| crystal | space group | theory | net moment [μB per atom] |
|---|---|---|---|
| AgGa2AsSe2 | I-4m2 | r2SCAN+rVV10 | 0.00 |